Calculated properties

Compound	Space group	Case	Functional	Remark	Defect formation enthalpy ΔH_f [eV]
ScAlN2	P4/mmm, no. 123	neutral vacancy on the scandium sublattice (VSc), 64-atom cell, from the pure elements	PET-OMat-S (machine-learned potential)	-	8.67
spinel MgRh2O4	Fd-3m	neutral Mg vacancy, 28-atom cell, from the pure elements	LAK	doubtful: it includes the strain energy of another functional's geometry	6.18
Pb2HfTiO6	I4mm, no. 107	neutral vacancy on the oxygen sublattice (VO) (next to 1 Ti), 30-atom cell, from the pure elements	SevenNet-0 (machine-learned potential)	doubtful	4.91
rock salt AgCl	Fm-3m, no. 225	neutral vacancy on the silver sublattice (VAg), 32-atom cell, Ag-rich	DFT-PBE	doubtful: it includes the strain energy of another functional's geometry	0.04
Sc2Y2AlN5	R3m, no. 160	neutral vacancy on the yttrium sublattice (VY) (site 1 of 2), 30-atom cell, from the pure elements	DFT-PBE	doubtful: it includes the strain energy of another functional's geometry	8.04
TiMoS2Se2	P3m1, no. 156	neutral interstitial molybdenum (Mo_i), 24-atom cell, from the pure elements	rVV10	-	-0.72
ZnSnP2	P-4m2, no. 115	neutral phosphorus-on-zinc antisite defect (PZn), 32-atom cell, from the pure elements	SevenNet-l3i5 (machine-learned potential)	-	1.49
GaAlNAs	R3m, no. 160	neutral vacancy on the aluminum sublattice (VAl), 28-atom cell, from the pure elements	PET-OMAD-S (machine-learned potential)	-	1.21